Compound; Space group; Functional; Volume [Å³/atom]
FeIrTi2; Fm-3m; SevenNet-0 (machine-learned potential); 14.2
InSSbTe2; Cm; r2SCAN+D3(BJ)-ATM; 29.7
Zr2Pd2InSb; I-42d; DFT (PBEsol); 20.9
La2MgZn; P4/mmm; r2SCAN meta-GGA; 28.9
CaP3; C2/m; r2SCAN meta-GGA; 20.3
Cd2SeTe; Cm; HSE06 hybrid DFT; 32.1
Co4HfIr4Sc4Zr3; P-43m; DFT (PBEsol); 16.1
AsNPd; P213; GAM; 14.9